DFT results

ScAlN2 in R-3m by GGA-PBEsol -> V/N 9.8 Å^3/atom